Calculated properties

Q: What does HSE06 give for trigonal Zn2PbS3 (P-3m1)?
A: The calculated band gap is 0.66 eV.

Q: What does HSE06 give for orthorhombic MgY2Se4 (Ama2)?
A: The calculated band gap is 3.04 eV.